At the r²SCAN+rVV10 with HSE06 band edges level, Nd2O2Te(103) grown on HfS3(001) (remark: 4f levels left out) shows a valence band step from HfS3 to Nd2O2Te of 1.73 eV and a conduction band step from HfS3 to Nd2O2Te of 1.96 eV. At the r²SCAN+rVV10 with HSE06 band edges level, R-3m KLuS2(10-11) on P42/mnm TiO2(100) shows a valence band step from TiO2 to KLuS2 of 2.39 eV and a conduction band step from TiO2 to KLuS2 of 2.30 eV. At the r²SCAN+rVV10 with HSE06 band edges level, orthorhombic BaTiO3(010) grown on Si(100), fit 2 shows a valence band step from Si to BaTiO3 of -2.98 eV and a conduction band step from Si to BaTiO3 of -0.577 eV. According to r²SCAN+rVV10 with HSE06 band edges, c-BN(110) grown on BiO2(100) has a valence band step from BiO2 to BN of -1.71 eV and a conduction band step from BiO2 to BN of 1.78 eV. At the r²SCAN+rVV10 with HSE06 band edges level, Fm-3m MnS(100) on I4/mmm Ba2ZrS4(001) shows a valence band step from Ba2ZrS4 to MnS of 1.10 eV and a conduction band step from Ba2ZrS4 to MnS of 2.56 eV. At the r²SCAN+rVV10 with HSE06 band edges level, NaRhO2(10-14) grown on NaCl(100) shows a valence band step from NaCl to NaRhO2 of 2.98 eV and a conduction band step from NaCl to NaRhO2 of -0.456 eV. According to r²SCAN+rVV10 with HSE06 band edges, CuBS2(103) grown on InSb(100) has a valence band step from InSb to CuBS2 of -1.33 eV and a conduction band step from InSb to CuBS2 of 1.32 eV. According to r²SCAN+rVV10 with HSE06 band edges, RbAgO(100) grown on InP(110) has a valence band step from InP to RbAgO of -0.754 eV and a conduction band step from InP to RbAgO of 0.745 eV.